DFT results

Co2Pd (P-3m1), (11-20) surface, 3.8 Å film
functional: PET-OMat-S (machine-learned potential)
surface energy: 1.93 J/m2